Simulation summary

| Compound | Space group | Case | Method | Remark | Result | experiment |
|---|---|---|---|---|---|---|
| CsNa2SbSe3S | Cm | - | r2SCAN | - | CBM effective mass 0.88 m0 | - |
| Ti2Sn | I4/mmm | on the lattice of Hf2Sn | PBEsol+SOC | - | average DOS within approximately ±0.2 eV of the Fermi level 1.316 states/eV per atom | - |
| Ca2AuMg | P4/mmm | - | LDA | - | average volume per atom 24.0 A^3/atom | - |
| Sc3In2YN6 | P2/m | - | PET-OMAD-S (machine-learned potential) | - | B_0 184 GPa | - |
| Cu2InAlSe2S2 | P1 | - | HISS | - | computed band-gap energy 2.39 eV | - |
| zinc-blende ZnTe | - | -1.6% uniaxial strain along [111] | HSE06 | - | computed band-gap energy 2.20 eV | unstrained ZnTe (F-43m): band gap = 2.28 eV (298 K) |
| YRu2GeSi | I4mm | - | r2SCAN | - | average volume per atom 17.1 A^3/atom | - |
| NdRuSi3 | I4mm | - | r2SCAN | without LO-TO splitting | top zone-centre optical mode 396 cm⁻¹ | - |
| TaNbC | P31m | - | PBEsol | - | bulk resistivity at room temperature 32.4 μΩ cm | - |
| WTiMoS6 | P3m1 | - | rVV10 | - | lowest Γ-point phonon frequency excluding acoustic modes (imaginary reported as negative) 22.71 cm⁻¹ | - |
| ZnSe | R3m | +1% biaxial strain in the (0001) plane | r2SCAN | - | computed band-gap energy 1.82 eV | unstrained ZnSe (phase not stated): band gap = 2.7 eV (300 K, direct; zincblende and wurtzite not distinguished) |
| Si3Ge4 | R-3m | - | PET-OMAD-S (machine-learned potential) | - | directionally averaged lattice thermal conductivity κ_L at 300 K 39.45 W m-1 K-1; in-plane (⊥ c) lattice thermal conductivity at 300 K 44.58 W m-1 K-1; c-axis component of the lattice thermal conductivity tensor at 300 K 29.20 W m-1 K-1; average lattice thermal conductivity of the isotopically pure crystal at 300 K 44.92 W m-1 K-1 | - |
| PbGeO4 | I41md | - | r2SCAN+rVV10 | - | average volume per atom 11.5 A^3/atom | - |
| CaAgAl4Ge2 | R-3m | - | PET-OMat-S (machine-learned potential) | - | C44 32.80 GPa; polycrystalline Poisson's ratio ν (Hill average) 0.290; longitudinal wave speed c_L in a polycrystal 5.038 km/s; isotropic aggregate V_S 2.741 km/s; Debye temperature Θ_D from the average sound velocity 331.1 K | - |
| CaYPt2 | C2 | - | HSE06 | - | average volume per atom 22.5 A^3/atom | - |
| Ba2Pt2Zn | Immm | - | PBEsol | - | average DOS within approximately ±0.2 eV of the Fermi level 0.608 states/eV per atom; Voigt–Reuss–Hill shear modulus 22.02 GPa; VRH-averaged elastic modulus E 58.93 GPa; intraband plasma frequency ω_p (isotropic average) 4.079 eV; orientationally averaged ρλ figure of merit 16.24 10⁻¹⁶ Ω m²; polycrystalline Poisson's ratio ν (Hill average) 0.338 | - |